Calculated properties

With rMS-RPBEl, we obtain for Ga₂NTi₆ (P4/mmm) a near-Fermi-level density of states (DOS, window half-width ≈ 0.4 eV) of 1.016 states/eV per atom.
With HSE06, we obtain for a neutral Pd vacancy (site 1 of 2) in TiPd3 (I4/mmm) (32-atom cell) a near-Fermi-level density of states (DOS, window half-width ≈ 0.4 eV) of 0.370 states/eV per atom.
Calculations on Au₃Sb₂Sn₂ (C2/m) with PBEsol yield a near-Fermi-level density of states (DOS, window half-width ≈ 0.4 eV) of 0.415 states/eV per atom.
With PBEsol, we obtain for substitutional Bi on the Nb site in beta-CNb₂ (sublattice concentration 1/18) a near-Fermi-level density of states (DOS, window half-width ≈ 0.4 eV) of 0.491 states/eV per atom.